Simulation summary

single rhodium adatom on a bare GaAs(110) surface / transition-state theory on rev-vdW-DF2 with r2SCAN+rVV10's prefactor (remark: the same calculation in r2SCAN+rVV10 missed its lab check on barriers; it lies within the top layers, so is no ordinary adatom; the saddle lies beneath the surface) / hop frequency per pathway in the second easiest direction at 25 °C: 1.5e-06 s⁻¹ / hop frequency per pathway in the second easiest direction at 100 °C: 0.0063 s⁻¹ / hop frequency per pathway in the second easiest direction at 250 °C: 85 s⁻¹ / hop frequency per pathway in the second easiest direction at 400 °C: 17000 s⁻¹